DFT results

When one N2 molecule in amorphous organosilicate dielectric (SiCOH) with a CH2 bridge fraction of 0.25 (model composition Si32C16O48H32) (at the limiting constriction of one cell, ringed by 7 Si, 1 C and 6 O atoms, centre 1.53 Å from the nearest atom of the unperturbed matrix, nearest contact N–H at 2.38 Å) is calculated with PBE0-D3(BJ) on r²SCAN+rVV10 geometries (remark: not checked against measurements; the glass is a bond-switching model; the top is approximate, as no saddle converged), the percolation barrier for permeation through the glass, measured from the free gas is 0.97 eV and the activation energy for diffusion, from the most stable site to the top of the easiest path through the glass is 1.27 eV.
When one CO molecule in organosilicate glass (SiCOH) with two methyl groups to three Si (modelled as Si27C18O45H54) (at one cell's bottleneck, centred 1.91 Å from the nearest atom of the undisturbed glass, closest contact C to H 2.48 Å) is calculated with rev-vdW-DF2 on r²SCAN+rVV10 geometries (remark: not checked against measurements; the glass is a bond-switching model; the top is approximate, as no saddle converged), the percolation barrier for permeation through the glass, measured from the free gas is -0.01 eV and the activation energy for diffusion, from the most stable site to the top of the easiest path through the glass is 0.21 eV.
We ran r²SCAN+rVV10 on one Ne atom in methyl-terminated OSG (SiCOH) with Me/Si = 1.0 (Si22C22O33H66 cell) (at one supercell's bottleneck, with a closest Ne–H contact of 2.44 Å and its centre 1.57 Å from the nearest atom of the empty host) (remark: not checked against measurements; the glass is a bond-switching model; what the saddle joins is unconfirmed; the barrier is only a lower bound for its path; one of the path's saddles is unconfirmed, so the barrier may be too low) and found that its percolation barrier for permeation through the glass, measured from the free gas is 0.13 eV, its activation energy for diffusion, from the most stable site to the top of the easiest path through the glass is 0.26 eV and its zero-point contribution to the permeation barrier is 0.01 eV.
When one Kr atom in OSG (SiCOH) with one methyl group per three Si atoms (modeled as Si30C10O55H30) (diffusion bottleneck in one simulation cell, ring of 11 Si + 11 O, center 1.21 Å from the nearest unperturbed host atom, closest contact d(Kr–H) = 2.64 Å) is calculated with rev-vdW-DF2 on r²SCAN+rVV10 geometries (remark: not checked against measurements; the glass is a bond-switching model), the percolation barrier for permeation through the glass, measured from the free gas is 0.93 eV and the activation energy for diffusion, from the most stable site to the top of the easiest path through the glass is 1.17 eV.
We ran r²SCAN on r²SCAN+rVV10 geometries on one HF molecule in hydrogenated amorphous silicon carbide (a-SiC:H, 42 at.% H, Si40C44H60 cell) (at the bottleneck of one simulation cell, in a ring of 9 Si and 9 C, centered 1.58 Å from the nearest atom of the unperturbed glass, shortest contact H–H 1.51 Å) (remark: not checked against measurements; the glass is a bond-switching model) and found that its percolation barrier for permeation through the glass, measured from the free gas is 0.84 eV and its activation energy for diffusion, from the most stable site to the top of the easiest path through the glass is 1.14 eV.
We ran rev-vdW-DF2 on r²SCAN+rVV10 geometries on one N2 molecule in amorphous SiOCN with 11% H (modelled as Si40O40N18C10H14) (at one cell's bottleneck, in a ring of 8 Si, 1 C, 2 N and 5 O atoms, centred 2.14 Å from the nearest atom of the undisturbed glass, closest contact N to H 2.38 Å) (remark: not checked against measurements; the glass is a bond-switching model; for the intact gas, which may also react with the glass) and found that its percolation barrier for permeation through the glass, measured from the free gas is 0.38 eV and its activation energy for diffusion, from the most stable site to the top of the easiest path through the glass is 0.64 eV.
When one Kr atom in phosphosilicate glass with one P to eight Si (modelled as Si32P4O74) (at one cell's bottleneck, in a ring of 9 Si and 9 O atoms, centred 1.37 Å from the nearest atom of the undisturbed glass, closest contact Kr to O 2.73 Å) is calculated with rev-vdW-DF2 on r²SCAN+rVV10 geometries (remark: not checked against measurements; the glass is a bond-switching model), the percolation barrier for permeation through the glass, measured from the free gas is 1.58 eV and the activation energy for diffusion, from the most stable site to the top of the easiest path through the glass is 1.88 eV.
We ran PBE0-D3(BJ) on r²SCAN+rVV10 geometries on one H2 molecule in HfSiO4 in non-crystalline form (remark: not checked against measurements; a learned potential made the glass; in some cells the top is approximate, as no saddle converged) and found that its median activation energy of permeability for 5 model cells (peak of the lowest-barrier path across the glass, gas-phase reference) is 0.53 eV and its overall diffusion barrier along the optimal minimum-energy path (MEP) through the glass, referenced to the lowest-energy site (5-cell median) is 0.72 eV.
We ran r²SCAN on r²SCAN+rVV10 geometries on one H2O molecule in bond-switching model of amorphous SiO2 at normal density (at one cell's limiting aperture, a ring window of 8 Si and 8 O atoms, centered 2.4 Å from the closest atom of the undeformed glass, nearest contact H–O 1.85 Å) (remark: not checked against measurements; the glass is a bond-switching model) and found that its percolation barrier for permeation through the glass, measured from the free gas is 0.18 eV and its activation energy for diffusion, from the most stable site to the top of the easiest path through the glass is 0.55 eV.
When one triplet O2 molecule in hydrogenated amorphous silicon nitride (SiN:H) with 20% H (modelled as Si44N62H26) (at one cell's bottleneck, in a ring of 8 Si and 8 N atoms, centred 1.37 Å from the nearest atom of the undisturbed glass, closest contact O to H 1.90 Å) is calculated with r²SCAN+rVV10 (remark: not checked against measurements; the glass is a bond-switching model; the search can miss sites where the gas takes an electron or reacts; for the intact gas, which may also react with the glass), the percolation barrier for permeation through the glass, measured from the free gas is 1.54 eV, the activation energy for diffusion, from the most stable site to the top of the easiest path through the glass is 1.61 eV and the zero-point contribution to the permeation barrier is 0.06 eV.
When one HCl molecule in H-free amorphous silicon oxycarbide with 9 at.% C (Si42C10O64 model) is calculated with r²SCAN on r²SCAN+rVV10 geometries (remark: not checked against measurements; the glass is a bond-switching model; for the intact gas, which may also react with the glass; in some cells the top is approximate, as no saddle converged), the median activation energy of permeability for 5 model cells (peak of the lowest-barrier path across the glass, gas-phase reference) is 0.91 eV and the overall diffusion barrier along the optimal minimum-energy path (MEP) through the glass, referenced to the lowest-energy site (5-cell median) is 1.17 eV.
We ran r²SCAN on r²SCAN+rVV10 geometries on one CO2 molecule in amorphous Si4O5N2 (at one cell's bottleneck, in a ring of 6 Si, 3 N and 3 O atoms, centred 1.77 Å from the nearest atom of the undisturbed glass, closest contact C to O 2.40 Å) (remark: not checked against measurements; a learned potential made the glass; for the intact gas, which may also react with the glass) and found that its percolation barrier for permeation through the glass, measured from the free gas is 1.71 eV and its activation energy for diffusion, from the most stable site to the top of the easiest path through the glass is 1.86 eV.
We ran PBE0-D3(BJ) on r²SCAN+rVV10 geometries on one Xe atom in Si36N22C28H54 model of a-SiCN:H at 39 at% H (at one supercell's bottleneck, with a closest Xe–H contact of 2.81 Å and its centre 1.57 Å from the nearest atom of the empty host) (remark: not checked against measurements; the glass is a bond-switching model) and found that its percolation barrier for permeation through the glass, measured from the free gas is 0.41 eV and its activation energy for diffusion, from the most stable site to the top of the easiest path through the glass is 0.84 eV.
We ran rev-vdW-DF2 on r²SCAN+rVV10 geometries on one CH4 molecule in hydrogenated amorphous silicon carbonitride (SiCN:H) with 21% H (modelled as Si46N32C26H28) (at one cell's bottleneck, in a ring of 7 Si, 2 C and 5 N atoms, centred 0.42 Å from the nearest atom of the undisturbed glass, closest contact H to Si 1.86 Å) (remark: not checked against measurements; the glass is a bond-switching model; bonds of the glass change; for the intact gas, which may also react with the glass) and found that its percolation barrier for permeation through the glass, measured from the free gas is 6.66 eV and its activation energy for diffusion, from the most stable site to the top of the easiest path through the glass is 6.73 eV.
We ran r²SCAN+rVV10 on one Ar atom in amorphous Al2O3 (remark: not checked against measurements; a learned potential made the glass; in some cells the gas only turns or shifts at the saddle, or a lower path may be missing) and found that its median activation energy of permeability for 5 model cells (peak of the lowest-barrier path across the glass, gas-phase reference) is 4.88 eV and its E_top − E_gas for permeation, ZPE included (highest point of the easiest path through the glass above the free-gas level, 5-cell median) is 4.92 eV.
We ran PBE0-D3(BJ) on r²SCAN+rVV10 geometries on one triplet O2 molecule in Al2SiO5 in non-crystalline form (at one cell's bottleneck, in a ring of 2 Al, 3 Si and 5 O atoms, centred 1.64 Å from the nearest atom of the undisturbed glass, closest contact O to Al 2.01 Å) (remark: not checked against measurements; a learned potential made the glass; the search can miss sites where the gas takes an electron or reacts) and found that its percolation barrier for permeation through the glass, measured from the free gas is 2.97 eV and its activation energy for diffusion, from the most stable site to the top of the easiest path through the glass is 2.28 eV.